Computed values

According to PBEsol on HSE06 geometries, the indium–copper complex (In_Hf–Cuᵢ) in monoclinic hafnia (charge +1, spin 1/2, about C1 symmetry, nucleus: Hf with 7 O at 2.05 to 2.22 Å and 1 Cu at 2.58 Å, 2.58 Å from the atom with the most spin) (remark: hardly checked against measurements for such a metal; the isotropic part lacks core polarization) has a ¹⁷⁷Hf Fermi contact hyperfine interaction of -5.27 MHz and a dipolar ¹⁷⁷Hf hyperfine coupling constant T (A∥ = a_iso + 2T) of -0.23 MHz.